[optB88-vdW//rev-vdW-DF2] the reaction NH2* + O* → NH* + OH* on Mo(111) (remark: not checked against measurements): surface reaction energy ΔE, each adsorbate in its own cell = 0.38 eV
[LAK on r²SCAN geometries] indium zinc oxide (amorphous, 1 In per 1 Zn), O atom (bonded to 3 In and 1 Zn; 3.48 Å from the defect) at an O vacancy (charge +2; the missing O was bonded to 2 In and 2 Zn; nearest metals Zn at 2.1 Å, In at 2.3 Å, In at 2.5 Å, Zn at 3.0 Å and Zn at 3.1 Å) (remark: such values missed their lab check; a learned potential made the glass; the sign means little, as η is near 1): ¹⁷O C_Q = -1.70 MHz